Calculated properties

optB88-vdW//rev-vdW-DF2 gives H transfer from adsorbed CH$_3$CH$_2$OH to the surface, leaving adsorbed CH$_3$CH$_2$O, on Ru(0001) already bearing 1.9 MeCp ligands per square nanometer (A = 1.59 nm²) (remark: the same calculation in rev-vdW-DF2 missed its lab check on clean surfaces' barriers; the clean surface's cell may differ in width) a change in transition-state energy from the clean surface, with both energies relative to the gas of -0.14 eV.
PBEsol ΔSCF on r²SCAN geometries predicts that the complex formed by a F dopant on an O site and a Si dopant on a Ge site (F$_\text{O}$–Si$_\text{Ge}$) in alpha-quartz GeO$_2$ [P3$_1$21, #152] (charge +1, atom: O with 1 Si at 1.62 Å and 1 Ge at 1.74 Å, 1.6 Å from the defect) (remark: such values missed their lab check) has an O 1s core-level shift relative to the perfect crystal of 0.63 eV.
RPBE on r²SCAN+rVV10 geometries gives a shorted capacitor of polar (Pca21) Hf0.5Zr0.5O2 (001) between W(110) electrodes (8 cation planes thick, ordered alloy, bcc W strained to fit the film, single domain, polarization counted from cubic fluorite, with Ga in place of all the outermost cations and 1/2 O removed for each outermost cation at its top interface, polarized away from the top interface) (remark: not checked against measurements; an interface reacted) an electric field across the film thickness (negative when opposing the polarisation) of -4.7 MV/cm.
r²SCAN predicts that the complex formed by a C dopant on a N site and a Ti dopant on an Al site (C$_\text{N}$–Ti$_\text{Al}$) in AlN (charge 0, atom: Al with 3 N at 1.90 to 1.91 Å and 1 C at 1.94 Å, 1.9 Å from the defect) has a ground-state q$_{Bader}$(Al) of 2.37 e and a Δq$_{Bader}$(Al) relative to the pristine bulk of -0.03 e.